Computed values

Al substituting for Ge (9-fold site) in Pd3Ni4Ge4 in Imm2 (1 in 12) was studied in rev-vdW-DF2 (remark: doubtful: it includes the strain energy of another functional's geometry), where its substitution energy E_sub equals -0.9 eV.